r2SCAN predicts that Cu (space group Fm-3m) (in tension along [111], other stresses relaxed) (remark: past the first instability in r2SCAN) has a smallest copper–copper separation at maximum stress between atoms that were neighbours at zero strain of 2.45 Å and a largest separation of initially neighboring copper atoms at the highest stress reached of 2.90 Å.
rev-vdW-DF2 gives Cu4O3 (space group Fddd) (remark: open d shells are described poorly without a U) a nearest-neighbor Cu-Cu distance of 2.943 Å, a closest Cu-O contact of 1.837 Å and a nearest-neighbor O-O distance of 2.580 Å.
rev-vdW-DF2 gives copper(I) iodide (CuI) (space group P63mc) a nearest-neighbor Cu-Cu distance of 2.743 Å and a closest Cu-I contact of 2.599 Å.
rev-vdW-DF2 gives CuH (space group P63mc) a nearest-neighbor Cu-Cu distance of 2.815 Å, a closest Cu-H contact of 1.733 Å and a nearest-neighbor H-H distance of 2.815 Å.